Calculated properties

Within WC, the (100) Ag$_5$Cu$_3$ surface in I4mm (9.9 Å film) (remark: doubtful: it includes the strain energy of another functional's geometry) is found to have a surface formation energy of 1.4 J m⁻². Within MACE-MPA-0+D3(BJ) (machine-learned potential), the (100) K$_2$NaSbO$_4$ surface in I-4 (9.2 Å film) is found to have a surface formation energy of 0.5 J m⁻². the (110) ordered InP$_{0.5}$Sb$_{0.5}$ surface in I-42d (8.8 Å film) was studied in HSE06, where its surface formation energy equals 0.5 J m⁻². Within PBEsol, the (100) Pt$_4$Cu$_5$Al surface in P-1 (8.4 Å film) is found to have a surface formation energy of 2.1 J m⁻². Within vdW-DF3-opt2, the (010) silicon carbide surface in Amm2 (15.7 Å film) (remark: doubtful: it includes the strain energy of another functional's geometry) is found to have a surface formation energy of 2.5 J m⁻². As measured, SiC (hexagonal, P63mc) has a mean surface energy of 3 J/m². Within r2SCAN+D3(BJ)-ATM+SOC, the (110) Sc$_4$TiSb$_5$ surface in I4/mmm (11.5 Å film) (remark: doubtful: it includes the strain energy of another functional's geometry) is found to have a surface formation energy of 0.7 J m⁻². Within r2SCAN+rVV10, the (100) LaNiGeN surface in P4/nmm (3.8 Å film) is found to have a surface formation energy of 1.4 J m⁻². Within MACE-MPA-0 (machine-learned potential), the (010) Fe$_2$Pt$_2$Pd$_5$ surface in C2/m (5.7 Å film) is found to have a surface formation energy of 1.8 J m⁻². the (100) calcium nitride surface in C2/m (19.4 Å film) was studied in HSE06, where its surface formation energy equals 0.9 J m⁻². the (110) Mg$_2$NiCu surface in Fm-3m (8.7 Å film) was studied in PBEsol, where its surface formation energy equals 1.2 J m⁻². Within AM05, the (11-20) LuCuO$_2$ surface in R-3m (6.8 Å film) (remark: doubtful: it includes the strain energy of another functional's geometry) is found to have a surface formation energy of 1.1 J m⁻². the (010) Sc$_3$SiTe$_2$ surface in C2/m (18.0 Å film) was studied in LDA (remark: doubtful: it includes the strain energy of another functional's geometry), where its surface formation energy equals 1.6 J m⁻².